Computed values

BiPSr₂Zn [P2₁/m, No. 11] | DFT-PBEsol | calculated smallest direct gap 0.266 eV
SrTe₃ [P4̄2₁m, No. 113], at 0.5 GPa | DFT-PBEsol | calculated smallest direct gap 0.808 eV